DFT results

Ca2MgPd2 (Immm) was studied in DFT-LDA, where its average DOS within approximately ±0.2 eV of the Fermi level equals 0.426 states/eV per atom. Within MGGAC, a (101)-oriented slab of IrNb (t ≈ 9 Å, outermost Nb atoms replaced with Ta) is found to have an average DOS within approximately ±0.2 eV of the Fermi level of 0.786 states/eV per atom. Within OFR2, Pd$_4$PtNb (Cmmm, no. 65) is found to have an average DOS within approximately ±0.2 eV of the Fermi level of 0.706 states/eV per atom. The (10-10) surface of Pt2NiAl4 (R-3m) (3.6 Å film) was studied in r2SCAN meta-GGA, where its average DOS within approximately ±0.2 eV of the Fermi level equals 0.518 states/eV per atom. Within HSE06 hybrid DFT, a (10$\bar{1}$0)-oriented slab of In$_3$PdIr$_2$Mg$_3$ (thickness: approx. 13 Å, indexing: ordered cell) is found to have an average DOS within approximately ±0.2 eV of the Fermi level of 0.330 states/eV per atom. The (001) surface of Np2Se5 (P42/nmc) (5.2 Å film) was studied in DFT (PBEsol), where its average DOS within approximately ±0.2 eV of the Fermi level equals 2.418 states/eV per atom and its spin polarization around the Fermi energy equals 95.03 %. The (1 0 1) surface of Zn$_5$Sc$_4$Ca (P4/mmm, no. 123) (thickness t = 6.6 Å) was studied in DFT (PBEsol), where its average DOS within approximately ±0.2 eV of the Fermi level equals 1.126 states/eV per atom. Within DFT-LDA, the (100) surface of ZrPd2Cu (I4/mmm) (7.9 Å film) is found to have an average DOS within approximately ±0.2 eV of the Fermi level of 0.914 states/eV per atom. Ni$_6$RhZr$_2$ (C2/m, no. 12) was studied in BEEF-vdW, where its average DOS within approximately ±0.2 eV of the Fermi level equals 0.975 states/eV per atom. Within r2SCAN meta-GGA, the (100) surface of TiNiAs (Pnma) (12.3 Å film) is found to have an average DOS within approximately ±0.2 eV of the Fermi level of 0.670 states/eV per atom. Within r2SCAN meta-GGA, CeN (Fm$\bar{3}$m, no. 225) (remark: doubtful) is found to have an average DOS within approximately ±0.2 eV of the Fermi level of 1.176 states/eV per atom. A (100)-oriented slab of V$_2$Ta$_3$C$_5$ (approximately 9 Å thick, {211} in cubic notation, with niobium replacing the outermost tantalum) was studied in DFT (PBEsol), where its average DOS within approximately ±0.2 eV of the Fermi level equals 0.396 states/eV per atom. Within DFT (PBEsol), the (11$\bar{2}$0) surface of La$_3$Ba (R$\bar{3}$m, no. 166) (thickness t = 11.2 Å) is found to have an average DOS within approximately ±0.2 eV of the Fermi level of 1.743 states/eV per atom. A (001)-oriented slab of RhTi (t ≈ 8 Å, outermost Rh atoms replaced with Au) was studied in DFT-LDA, where its average DOS within approximately ±0.2 eV of the Fermi level equals 0.994 states/eV per atom, its spin polarization around the Fermi energy equals 0.35 % and its maximum atom-resolved spin moment equals 0.403 Bohr magnetons. Within DFT (PBEsol), the (0 1 0) surface of Zr$_2$HfN (Immm, no. 71) (thickness t = 4.4 Å) is found to have an average DOS within approximately ±0.2 eV of the Fermi level of 0.625 states/eV per atom. Within DFT (PBEsol), the (1 0 0) surface of Zr$_2$Sc$_6$O (C2/m, no. 12) (thickness t = 17.4 Å) is found to have an average DOS within approximately ±0.2 eV of the Fermi level of 1.209 states/eV per atom. Within DFT-LDA, TiW$_2$SiC$_4$ (P3m1, no. 156) is found to have an average DOS within approximately ±0.2 eV of the Fermi level of 0.480 states/eV per atom. The (0001) surface of TaNi3 (R-3m) (6.4 Å film) was studied in HSE06 hybrid DFT, where its average DOS within approximately ±0.2 eV of the Fermi level equals 0.513 states/eV per atom. Within DFT (PBEsol), hcp Ca is found to have an average DOS within approximately ±0.2 eV of the Fermi level of 1.331 states/eV per atom and a mean Fermi velocity ⟨v$_F$⟩ of 3.117 10⁵ m/s. The (10$\bar{1}$1) surface of Ir$_3$Ti (P6$_3$/mmc, no. 194) (thickness t = 9.6 Å) was studied in r2SCAN meta-GGA, where its average DOS within approximately ±0.2 eV of the Fermi level equals 0.718 states/eV per atom. The (1 0 0) surface of PdCo$_6$ (I4/mmm, no. 139) (thickness t = 6.3 Å) was studied in DFT (PBEsol), where its average DOS within approximately ±0.2 eV of the Fermi level equals 1.161 states/eV per atom, its spin polarization around the Fermi energy equals -71.49 % and its maximum atom-resolved spin moment equals 1.931 Bohr magnetons. Within r2SCAN+rVV10, a sheet of TiZrTaSe6 (R3) (2 layers) is found to have an average DOS within approximately ±0.2 eV of the Fermi level of 0.435 states/eV per atom. The (110) surface of WPtAu (P4/nmm) (9.8 Å film) was studied in DFT (PBEsol), where its average DOS within approximately ±0.2 eV of the Fermi level equals 0.652 states/eV per atom. The (001) surface of ThCrS3 (Pnma) (11.7 Å film) was studied in DFT (PBEsol) (remark: not the ground state), where its average DOS within approximately ±0.2 eV of the Fermi level equals 0.303 states/eV per atom, its spin polarization around the Fermi energy equals -41.77 % and its maximum atom-resolved spin moment equals 3.003 Bohr magnetons. Within r2SCAN meta-GGA, a (100) film of InSnBi (about 9 Å thick, with Hg for the outermost In) is found to have an average DOS within approximately ±0.2 eV of the Fermi level of 0.430 states/eV per atom. The (0 1 0) surface of Zn$_5$Pd$_6$Mg (Cmmm, no. 65) (thickness t = 6.1 Å) was studied in r2SCAN meta-GGA, where its average DOS within approximately ±0.2 eV of the Fermi level equals 0.425 states/eV per atom. The (10-10) surface of HfZr2C3 (P-3m1) (14.2 Å film) was studied in DFT-LDA, where its average DOS within approximately ±0.2 eV of the Fermi level equals 0.379 states/eV per atom. The (1 0 0) surface of SnAuSb$_2$ (Cmmm, no. 65) (thickness t = 5.9 Å) was studied in DFT-LDA (remark: doubtful), where its average DOS within approximately ±0.2 eV of the Fermi level equals 0.474 states/eV per atom. Within HSE06 hybrid DFT, Pd$_4$Ti (I4/m, no. 87) is found to have an average DOS within approximately ±0.2 eV of the Fermi level of 0.727 states/eV per atom. The (1 0 0) surface of SnPt$_7$Sb$_2$ (I4/mmm, no. 139) (thickness t = 5.9 Å) was studied in r2SCAN meta-GGA, where its average DOS within approximately ±0.2 eV of the Fermi level equals 0.690 states/eV per atom. The (11$\bar{2}$0) surface of Zr$_2$Hf (P6/mmm, no. 191) (thickness t = 9.9 Å) was studied in r2SCAN+SOC, where its average DOS within approximately ±0.2 eV of the Fermi level equals 1.306 states/eV per atom. Within r2SCAN+SOC, the (11$\bar{2}$0) surface of Mo$_2$TaCN$_2$ (P$\bar{6}$m2, no. 187) (thickness t = 8.7 Å) is found to have an average DOS within approximately ±0.2 eV of the Fermi level of 0.391 states/eV per atom.